DFT results

Formula; Space group; Theory; Crystallographic density Dx [g/cm3]; Mean nearest-neighbor separation [Å]; Lattice constant a [Å]; Unit-cell edge length b [Å]; Unit-cell edge length c [Å]
In₂GaBP₄; #39; HSE06; 4.477; 2.224; 7.744; 7.605; 10.94